DFT results

## GeSi2C2Sn in P3m1, neutral Si-on-Sn antisite, 24-atom cell
DFT-LDA results
density of electronic states g(E) within roughly 0.4 eV on either side of the Fermi level: 0.125 states/eV per atom

## PbSiC2 in P3m1, (11-20) surface, 3.4 Å film
PBE+D3(BJ) results
calculated E_g: 0.83 eV

## In2GaAlSb4 in Pm, monoclinic, neutral native Sb interstitial, supercell size: 32 atoms
r2SCAN meta-GGA results
calculated largest gap near E_F: 0.206 eV
calculated E_gap (HOMO-LUMO): 0.000 eV

## Li15Si4 in I-43d, cubic, neutral Li-site vacancy (13-fold site), 38-atom host supercell, Li-rich regime
PBE+D4 results
remark: doubtful: it includes the strain energy of another functional's geometry
ΔE_f: 1.35 eV

## ZnI2, S substituting for I in a sheet, 1 out of 24
DFT-LDA results
remark: doubtful: it includes the strain energy of another functional's geometry
ΔE_sub: 1.54 eV

## TiGe in P63/mmc, hexagonal, (0001) slab, 10.1 Å thin film
r2SCAN meta-GGA results
ionisation energy: 4.76 eV

## TiAg in P4/nmm, tetragonal, (100) slab, 4.3 Å thin film
DFT-LDA results
E_vac − E_F: 4.20 eV

## spinel CdCr2S4, neutral Cr-site vacancy, supercell size: 28 atoms
r2SCAN meta-GGA results
average nearest-neighbor outward relaxation at the defect site: 0.132 Å
largest atomic shift in the host crystal: 0.162 Å